ordered In0.4Al0.6N [R3m, No. 160], +1% biaxial strain in the (0001) plane by PBEsol (remark: doubtful) → total (electronic + ionic) dielectric constant 10.8
Na3LaAc2Te6 [C2/m, No. 12] by r2SCAN+D3(BJ) → total (electronic + ionic) dielectric constant 13.4
ScGaZnO4 [R3m, No. 160], +0.75% biaxial strain in the (0001) plane by r²SCAN → total (electronic + ionic) dielectric constant 14.9
Cs2PoBrCl5 [I4mm, No. 107] by r²SCAN → total (electronic + ionic) dielectric constant 6.8
SnCd4Se5 [I-4, No. 82], +1% biaxial strain in the (001) plane by PBEsol → total (electronic + ionic) dielectric constant 12.7
Nb2MoO8 [P1, No. 1], +2.4% biaxial strain in the (001) plane, other dimensions held by r²SCAN → total (electronic + ionic) dielectric constant 21.6
RbK2LaCl6 [R3, No. 146], +3% uniaxial strain along [0001] by PBEsol → total (electronic + ionic) dielectric constant 5.5
KBrF6 (potassium hexafluorobromate) [R-3, No. 148], on the lattice of KClF6 by r²SCAN → total (electronic + ionic) dielectric constant 7.3
Na2SiN2 [C2/m] by GAM (remark: doubtful) → total (electronic + ionic) dielectric constant 9.1
Ba3SiS4O [R3m] by r²SCAN → total (electronic + ionic) dielectric constant 12.0
ordered Mg0.25Zn0.75Se0.25S0.5Te0.25 [Amm2, No. 38] by r²SCAN → total (electronic + ionic) dielectric constant 8.8
CsRb2Br3 [P-3m1, No. 164] by PBEsol → total (electronic + ionic) dielectric constant 5.5
ordered Cs0.5K0.5Br [R-3m, No. 166] by PBEsol → total (electronic + ionic) dielectric constant 5.7
rhombohedral BaTiO3 [R3m], -0.8% biaxial strain in the (11-20) plane by PBEsol → total (electronic + ionic) dielectric constant 76.2 [experiment: unstrained BaTiO3 (trigonal perovskite, R3m): static permittivity = 500 (173 to 203 K, approximate, below 100 MHz)]
bismite (bismuth(III) oxide) by r²SCAN → total (electronic + ionic) dielectric constant 31.9 [experiment: static permittivity = 18.2 (298 K, at 2 MHz)]
ordered FrNaTe0.25Se0.75 [I4mm, No. 107] by r²SCAN → total (electronic + ionic) dielectric constant 8.9
K3LuBr6 [R3, No. 146] by PBEsol → total (electronic + ionic) dielectric constant 6.0
cubic boron arsenide, at 6 GPa by r2SCAN+D4 → total (electronic + ionic) dielectric constant 9.3
Al3P2As [I-4m2] by PBEsol → total (electronic + ionic) dielectric constant 10.9
Sc2S3 (scandium sesquisulfide) [P2_1/m, No. 11] by PBEsol → total (electronic + ionic) dielectric constant 17.8
SrAcGaO4 [I4mm, No. 107] by PBEsol → total (electronic + ionic) dielectric constant 24.4
Rb2PdAsP [P2_1/m, No. 11], +2.4% biaxial strain in the (001) plane by PBEsol (remark: doubtful) → total (electronic + ionic) dielectric constant 13.3
chalcopyrite CuBSe2 [I-42d], +1% biaxial strain in the (001) plane by PBEsol (remark: doubtful) → total (electronic + ionic) dielectric constant 10.8
MgGeN2 (magnesium germanium nitride) [I-42d, No. 122] by PBEsol → total (electronic + ionic) dielectric constant 9.3